Simulation summary

the aqueous oxidation of the Ge-Si bond of Ge(SiH3)(OH)2-SiH3 (a cluster model of SiGe) by H2O2 with NH3, 3 further explicit waters, etchant at 1 mol/L, its parts already together, multistep oxidation | PBE0-D3(BJ)/SMD//B3LYP-D4 (remark: this method missed its lab check; ωB97M-V's barriers for Ge and SiGe are far above those from measured etch rates) | Gibbs energy barrier at 25 °C (largest rise from the reactants or any minimum reached first) 70.8 kJ/mol | log10 of the Eyring rate per bond in s⁻¹ (25 °C, 1 mol/L of preassociated etchant) 0.4
the reaction Al(C2H5)I* → Al(C2H5)* + I* on Al-terminated θ-CuAl2(001) | rev-vdW-DF2 (remark: this method puts whole depositions too far uphill) | reaction energy (each species adsorbed separately) 0.16 eV